DFT (r2SCAN) predicts that the cadmium magnesium sulfide CdMg2S3 (P3m1, #156) has a lattice constant a of 4.055 Å, a length of lattice vector c of 9.931 Å, a mass density of 3.019 g cm⁻³, a mean NN distance of 2.464 Å and an average distance between S and its 4 nearest neighbours of 2.484 Å.

hybrid DFT (HSE06) gives Cd4SeTe3 (Pm) (-1% biaxial strain in the (001) plane) a lattice constant a of 7.395 Å, a unit-cell edge length b of 4.519 Å, a length of lattice vector c of 7.984 Å, a mass density of 5.672 g cm⁻³, a mean NN distance of 2.744 Å and a minimum first-shell distance around Te of 2.805 Å.

Measurements on unstrained AlCu (η, C2/m) find a density of 5.31 g/cm³. DFT (r2SCAN) predicts that AlCu intermetallic (P6/mmm, #191) (under uniaxial strain of -2.4% in the [1-100] direction) has a lattice constant a of 4.919 Å, a mass density of 5.093 g cm⁻³, a mean NN distance of 2.480 Å, a minimum first-shell distance around Al of 2.459 Å, a longest Al bond length in the first coordination shell of 2.526 Å and a mean strain normal to the load axis of 0.780 %.

hybrid DFT (HSE06) predicts that Au2Ga2SeS3 (Cm) has a lattice constant a of 7.712 Å, a unit-cell edge length b of 7.726 Å, a length of lattice vector c of 7.710 Å, a mass density of 5.861 g cm⁻³, a mean NN distance of 2.321 Å and a conventional-cell β of 119.1 degrees.